Calculated properties

| compound | symmetry | theory | result | measured |
|---|---|---|---|---|
| triclinic C14H17BF2N4 | P-1, #2 | r2SCAN+rVV10 shifted to the HSE06 gap | n(589 nm) at 21° from c 0.00; refractive index for 589 nm light polarised at an angle of 17° to the a-axis 1.50; real part of the refractive index at 589 nm with the electric field 34° off the b axis 1.83 | - |
| triclinic PaPuV2O8 | P1, #1 | r2SCAN+U | ⟨V_Bader⟩(Pa) 14.8 Å3; ⟨V_Bader⟩(Pu) 15.0 Å3; ⟨V_Bader⟩(V) 7.7 Å3; ⟨V_Bader⟩(O) 12.0 Å3 | - |
| hexagonal CrSeS | P63mc, #186 | r2SCAN+rVV10 | m*_DOS (electrons) 5.3 mₑ; effective density of states for electrons at T = 300 K 3.1e+20 cm⁻³; ΔE to next CB (same spin) 0.00 eV; hole mass 1.8 mₑ; m*_DOS,h 4.3 mₑ; effective density of states in the valence band at 300 K 2.2e+20 cm⁻³ | - |
| KPb2SbCl8 | P2/m | r2SCAN+rVV10 shifted to the HSE06 gap | n(589 nm) at 34° from c 2.09; index of refraction along b at a wavelength of 589 nm 2.10; refractive index for 589 nm light polarised at an angle of 35° to the a-axis 2.15 | - |
| orthorhombic BaAu5Ge2 | Immm, #71 | r²SCAN | interband imaginary permittivity ε″ at 0.5 eV 39; interband imaginary permittivity ε″ at 0.75 eV 34; interband imaginary permittivity ε″ at 1 eV 22; interband imaginary permittivity ε″ at 1.25 eV 17; interband imaginary permittivity ε″ at 1.5 eV 19; interband imaginary permittivity ε″ at 2 eV 19 | - |
| orthorhombic V2Pd3Pt | Pmm2, #25 | r²SCAN | worst-axis ρ0λ 20.5 ×10⁻¹⁶ Ω m² | - |
| CoCr2TiO6 | R3 | HSE | largest unsigned sphere-projected magnetic moment among cobalt sites 2.55 μ_B; largest unsigned sphere-projected magnetic moment among chromium sites 2.49 μ_B | - |
| cubic Cs2NaNbBr6 | Fm-3m, #225 | HSE | calculated minimum direct band gap 1.74 eV | - |
| trigonal Sr3CaAl8 | P3m1, #156 | r²SCAN | wavelength at the reflectance minimum 520 nm; reflectivity at the bottom of the spectral dip 55 % | - |
| monoclinic Na2Sc2TeS6 | C2/m, #12 | r²SCAN | formation energy from the elements -1.43 eV/atom | - |
| tetragonal Sr4Zn | I4/m, #87 | r²SCAN | nearest-neighbour Sr–Zn distance 3.41 Å | - |
| triclinic Na2AmF6 | P-1, #2 | HSE | calculated minimum direct band gap 3.23 eV | - |
| BaAg4Al | P-6m2 | r²SCAN | plasma frequency 5.25 eV; r.m.s. Fermi speed 6.89 ×10⁵ m/s; figure of merit ρ0λ 14.6 ×10⁻¹⁶ Ω m²; minimum plasma frequency 4.06 eV; plasma frequency along the direction where it is highest 7.04 eV; resistivity × MFP along the best axis 8.45 ×10⁻¹⁶ Ω m² | - |
| LaY2Ni9 | R-3m | r²SCAN | atomic volume 14.5 Å³ per atom | - |
| orthorhombic LiLaPu2N4 | Cmcm, #63 | r²SCAN | number of electrons in occupied 5d states per La atom 1.4; occupied La 5d band centre relative to EF -3.10 eV; number of electrons in occupied 4f states per La atom 0.2; occupied La 4f band centre relative to EF -2.56 eV; number of electrons in occupied 6d states per Pu atom 1.6; occupied Pu 6d band centre relative to EF -3.47 eV | - |
| triclinic La5GdN6 | P1, #1 | r2SCAN shifted to the HSE06 gap | calculated absorption onset energy minus bandgap 0.09 eV; lowest photon energy with direct absorption coefficient α_dir ≥ 10 μm⁻¹ 2.08 eV; coefficient of direct absorption for 589 nm light 11 per μm; ideal PCE at 0.5 μm absorber thickness (direct transitions only) 27.2 % | - |
| GdRh | Pm-3m | r²SCAN | μ0M 1.98 T; spin polarization at EF 1 % | GdRh (phase not stated): saturation moment per atom 3.3 μB (4.2 K) |
| monoclinic RbUBS4 | P21/m, #11 | r²SCAN | absolute difference between majority- and minority-spin VBM energies 0.56 eV; spin splitting between the conduction band edges 0.86 eV | - |
| monoclinic Bi2TeO6 | P21/c, #14 | r2SCAN shifted to the HSE06 gap+SOC | lowest photon energy with direct absorption coefficient α_dir ≥ 1 μm⁻¹ 4.62 eV; calculated absorption onset energy minus bandgap 0.11 eV; lowest photon energy with direct absorption coefficient α_dir ≥ 10 μm⁻¹ 4.68 eV; coefficient of direct absorption for 589 nm light 0.00 per μm; ideal PCE at 0.5 μm absorber thickness (direct transitions only) 0.0 % | - |
| triclinic MgMn2(PO4)2F2 | P1, #1 | r2SCAN+U | Curie-Weiss temperature θCW 16 K | - |
| monoclinic C11H11BrN2O2 | P21, #4 | HSE | calculated minimum direct band gap 2.44 eV; calculated band gap including spin-orbit coupling 2.44 eV | - |
| tetragonal VPd5As | P4/mmm, #123 | r²SCAN | magnetic moment on the vanadium atom 2.00 μ_B | - |
| orthorhombic BaNi2Sc8O15 | Cmc21, #36 | r2SCAN+U | atomic volume 12.0 Å³ per atom | - |
| rhombohedral Fe3Ge2 | R-3m, #166 | r²SCAN | plasma frequency 2.20 eV; r.m.s. Fermi speed 2.22 ×10⁵ m/s; figure of merit ρ0λ 24.3 ×10⁻¹⁶ Ω m²; minimum plasma frequency 1.36 eV; plasma frequency along the direction where it is highest 2.52 eV; resistivity × MFP along the best axis 19.3 ×10⁻¹⁶ Ω m² | - |
| hexagonal potassium bismuthide | P63/mmc, #194 | r2SCAN+rVV10 | incompressibility 12 GPa | - |
| orthorhombic Fr3NaBr4 | Cmmm, #65 | r2SCAN+rVV10 | formation energy from the elements -1.83 eV/atom | - |
| Zn(BH4)2 | I4122 | r²SCAN | energy offset between the first and second valence bands 0.69 eV | - |
| tetragonal ScFePd6 | P4/mmm, #123 | r²SCAN | μ0M 0.43 T; spin polarization at EF -17 % | - |
| monoclinic CuNiTe4 | C2/m, #12 | r²SCAN | atomic volume 23.7 Å³ per atom | - |
| Sc3Se | Cmcm | r²SCAN | number of electrons in occupied 3d states per Sc atom 2.0; occupied Sc 3d band centre relative to EF -1.24 eV; number of electrons in occupied 4p states per Se atom 4.6; occupied Se 4p band centre relative to EF -5.23 eV | - |
| tetragonal Cs4Mg3Cl10 | I4/mmm, #139 | r2SCAN+rVV10 | nearest-neighbour Mg–Cl distance 2.48 Å; nearest-neighbour Cs–Cl distance 3.47 Å | - |
| monoclinic SrPdSi | P21/c, #14 | r²SCAN | nearest-neighbour Pd–Si distance 2.36 Å; nearest-neighbour Sr–Pd distance 3.05 Å | - |